AM05 run on KTl2InF4 (Pm) (remark: doubtful: the cell and its end members may not have kept one structure) finished: energy of mixing from KTl3F4 and KIn3F4 in the Pm structure = -5.044 meV/atom